1. trigonal AuCoSb2 (P-3m1, no. 164): r²SCAN magnetization 0.089 T, spin polarization at the Fermi level -12 %
2. orthorhombic PuCeKS4 (Imma, no. 74): r²SCAN+rVV10 magnetization 0.27 T, spin polarization at the Fermi level 100 %
3. monoclinic Cu3Pb2B4O11 (P2/c, no. 13): r²SCAN+U magnetization 0.049 T
4. monoclinic Pt3Rh4Ni2 (C2/m, no. 12): r²SCAN magnetization 0.52 T, spin polarization at the Fermi level -16 %